Computed values

tetragonal CdPb4S5 (I4/mmm) by HSE → lattice constant a 4.186 Å, lattice constant c 29.35 Å, density 7.111 g/cm³, mean distance to the nearest neighbour 2.725 Å, shortest distance from S to its first shell of neighbours 2.598 Å, longest distance from S to its first shell of neighbours 3.295 Å
hexagonal potassium bismuthide (P6_3/mmc) by GGA-PBEsol → lattice constant a 6.122 Å, lattice constant c 10.87 Å, density 3.070 g/cm³, mean distance to the nearest neighbour 3.569 Å, shortest distance from Bi to its first shell of neighbours 3.535 Å, longest distance from Bi to its first shell of neighbours 3.982 Å [experiment: a = 6.178 Å (Na3As type, low-temperature phase, below 673 K), density = 2.98 g/cm³ (hexagonal, calculated (X-ray) density)]
Mg4Sn3GeAs8 (P1), -1% uniaxial strain along [001] by HSE → lattice constant a 6.934 Å, lattice constant b 7.307 Å, lattice constant c 8.444 Å, density 4.368 g/cm³, mean distance to the nearest neighbour 2.546 Å, shortest distance from Ge to its first shell of neighbours 2.430 Å
Co2Ga2Se5 (P-3m1), at 3 GPa by rVV10 → lattice constant a 3.718 Å, lattice constant c 15.27 Å, density 5.924 g/cm³, mean distance to the nearest neighbour 2.435 Å, shortest distance from Co to its first shell of neighbours 2.383 Å, longest distance from Co to its first shell of neighbours 2.629 Å